KZrO3 (space group C2/m) by r2SCAN (remark: doubtful: two programs disagree under PBEsol) => formation energy per atom -2.7 eV per atom
molybdenum tungsten oxide MoW$_{3}$O$_{6}$ (space group R3) by r2SCAN => formation energy per atom -1.7 eV per atom
Bi$_{4}$Cs$_{4}$HgRb$_{4}$Zn (space group C2/m) by PET-MAD-S 1.6 (machine-learned potential) => formation energy per atom -0.5 eV per atom
Zr2NiAu3Al2 (space group P3m1) by BEEF-vdW => formation energy per atom -0.5 eV per atom